Simulation summary

| Formula | Space group | Case | Method | Remark | Result |
|---|---|---|---|---|---|
| a bilayer of H-MoSeTe (Te-Mo-Se from the bottom) on H-MoSeTe (Se-Mo-Te from the bottom) midway between AbA BcB and AbA CaC stacking | - | sites lettered from the bottom, anions in capitals | r²SCAN+rVV10 | not checked against measurements | ΔE relative to AbA BcB stacking 14.48 meV per unit cell; d$_{int}$ (distance between the layers' facing atomic planes) 3.797 Å |
| the reaction CH3CH(CH3)OH* → CH3CH(CH3)O* + H* on Mo(110) precovered with 4.5 N(CH3)2 per nm² | - | 1.12 nm² cell | harmonic transition-state theory on r²SCAN+rVV10//rev-vdW-DF2 | the same calculation in rev-vdW-DF2 missed its lab check on clean surfaces' barriers; the layer rearranges into a higher form than its reference, and a lower one may exist; may be too fast, as any rise to the separated fragments isn't counted | log10 k$_{fwd}$ (s⁻¹) at 200 °C 9.0; log10 k$_{fwd}$ (s⁻¹) at 300 °C 9.3; log10 k$_{fwd}$ (s⁻¹) at 400 °C 9.5 |
| amorphous Ga-Zn-O with Ga:Zn = 1:5 | - | O atom (neighbours Ga at 1.84 Å (which has 4 O), Zn at 1.91 Å (4 O), Zn at 2.02 Å (4 O); 3.53 Å from the defect) at an O vacancy holding one H (charge -1; as H on metal; the missing O was bonded to 4 Zn; nearest metals Zn at 1.6 Å, Zn at 1.8 Å, Zn at 1.8 Å, Zn at 2.5 Å and Zn at 3.4 Å) | LAK ΔSCF on r²SCAN geometries | not checked against measurements; a learned potential made the glass; metals trap two of the electrons, and in HSE06 such forms are almost never as stable as charge +1; without the cell's charged background, about 0.2 eV higher per unit of positive charge | O 1s XPS binding energy shift vs. the mean over O atoms in the defect-free film -0.56 eV |
| Al(N(CH3)2)(Me-amd) adsorbed on Al-terminated NiAl(100) | - | Me-amd: N,N'-dimethylacetamidinate | rev-vdW-DF2 | - | minimum Al(ads)-Al(surf) bond distance 2.45 Å; d$_{min}$(Al–Ni), adsorbate Al to surface Ni 2.71 Å; d$_{min}$(N–Al), adsorbate N to surface Al 2.00 Å; d$_{min}$(C–Al), adsorbate C to surface Al 2.17 Å; largest Al-N bond length inside the adsorbate 1.97 Å; largest C-N bond length inside the adsorbate 1.53 Å |
| gallium nitride (GaN) | - | Si at the Ga position complexed with Be at the Ga position, in the q = 0 charge state | r2SCAN | such values missed their lab check, which had only other elements | average change in gallium 2p binding energy from its perfect-crystal value for 4 atoms 2.7 Å from the defect center (initial-state approximation) 0.05 eV; Ga 2p binding energy shift relative to defect-free bulk in the initial-state approximation (single atom 3.9 Å from the defect centre) -0.16 eV; average change in gallium 2p binding energy from its perfect-crystal value for 2 atoms 4.5 Å from the defect center (initial-state approximation) -0.15 eV; average change in gallium 2p binding energy from its perfect-crystal value for 2 atoms 4.6 Å from the defect center (initial-state approximation) 0.23 eV |
| clean (111) surface of platinum | - | band of the antisymmetric Ru-O stretch of O bonded to Pt and Ru (one mode per cell) at the reacting site after the step RuO4 → RuO3* + O*, cell covering 1.1 square nanometres | r²SCAN+rVV10 | not checked against measurements; the product may have lower forms | IR intensity per cell with the field normal to the surface 0.0 km/mol |
| TiSi2 | Fddd | randomly placed W atoms on Ti sites, 6.2 per 100 lattice sites, or 19% of the Ti sites | r²SCAN on PBEsol geometries | - | DOS at E$_F$ 0.22 states/(eV atom) |
| monoclinic β-Ga$_2$O$_3$ (C2/m) with 4.17% of the Ga atoms replaced by Te (1.6×10²¹ cm⁻³) | - | r2SCAN cell dimensions of the dopant-free crystal, periodic neutral dopants on 6-coordinate sites with O ligands, local point group m, spin-orbit effects excluded | r2SCAN | not checked against measurements; another form is close in energy, and other methods may prefer it; one dopant per cell can't show mixed charge states | host-band free-carrier density normalised to the dopant density 0.00 |